Simulation summary

When cyclo[C(CCH3)CCHCHCH] adsorbed on Si-terminated NiSi2(111) is calculated with optB88-vdW//rev-vdW-DF2 (remark: the same calculation in rev-vdW-DF2 missed its lab check), the formation energy referenced to gas-phase CH4 and H2 is 7.59 eV.
We ran rev-vdW-DF2 on SiH3OC(CH3)(CHC(CH3)(O)) adsorbed on Co/Si-terminated CoSi2(110) (remark: a lower, chelated state may have been missed; some starts fell apart, so it may be short-lived) and found that its minimum adsorbate–surface C–Si distance is 1.94 Å, its minimum adsorbate–surface O–Si distance is 1.69 Å, its minimum adsorbate–surface C–Co distance is 2.23 Å, its longest intra-adsorbate C-C bond length is 1.52 Å, its longest intra-adsorbate C-O bond length is 1.44 Å and its O–Si bond distance in the adsorbate is 1.68 Å.
We ran ωB97M-V//PBE0-D3(BJ) on the gas-phase reaction GaCl2(NHEt) → GaHCl2 + HN=CHMe (remark: not checked against measurements) and found that its ΔrH(298 K) is 121.5 kJ mol⁻¹, its ΔG_rxn at 298 K and 1 bar is 74 kJ mol⁻¹, its ΔG_rxn at 500 K and 1 bar is 40 kJ mol⁻¹ and its ΔG_rxn at 700 K and 1 bar is 6 kJ mol⁻¹.
When interstitial Zn in Dy2O3 (Ia-3) is calculated with r2SCAN with HSE06 band edges (remark: a lower state may be missing; the host's gap may be too narrow; 4f levels left out), the (0/+2) thermodynamic transition level above the valence band edge is 4.18 eV, the (0/+2) thermodynamic transition level below the conduction band edge is 1.27 eV, the (-1/0) thermodynamic transition level above the valence band edge is 4.82 eV and the (-1/0) thermodynamic transition level below the conduction band edge is 0.63 eV.